First-principles data

SiO<sub>2</sub>/Si(111) (model 2), mean line of the regular Si atoms inside the amorphous SiO2 in a stack
functional: r2SCAN ΔSCF on HSE06 geometries
remark: one small model of the interface; the frozen core made Si's shifts 12% too large in test molecules; includes this model's interface dipole
ΔBE(Si 2p) vs. the mean in the Si interior: 4.13 eV

(2×1) Si(100) with F on every dimer atom, one each, etch step H(g) → H (on its neighbour Si), with the surface's Si-Si parted (the first reaction of H• near the Si-Si back bond of (*Si)2(*SiF)SiF), in-plane supercell area: 1.18 nm2
functional: HSE06-D3(BJ)//r2SCAN+rVV10
remark: not checked against measurements
reaction energy relative to the separated reactants: -0.93 eV

gaseous AlH(OMe)2, name: hydridodimethoxoaluminium
functional: binary-encounter-Bethe (BEB) theory on Hartree-Fock orbitals with an ωB97M-V threshold
remark: not checked against measurements
maximum total ionisation cross section by electron impact: 11.4 Å²
energy of the electron-impact ionisation cross-section maximum: 81 eV

clean (111) surface of copper, MoO2Cl2 adsorbed on a full inhibitor layer of 3-hexyne (bound by hexyne → C6H9* + ½ H2; 2.7 per nm²), less one molecule per cell,, 1.48 nm² periodic slab model
functional: r2SCAN+rVV10
shortest adsorbate–surface Cl–Cu distance (Cl of the adsorbate, Cu of the surface): 2.44 angstrom
shortest adsorbate–surface Mo–Cu distance (Mo of the adsorbate, Cu of the surface): 2.69 angstrom
z-position of the precursor Mo relative to the top heavy atom of the undisturbed layer: -1.1 angstrom
net Bader charge on the adsorbed molecule: -1.01 e